Calculated properties

## RuO2 in Pa-3, Cu substituting for Ru, 1 in 8
r2SCAN+SOC results
density of states within about 0.4 eV of the Fermi level: 0.567 states/eV per atom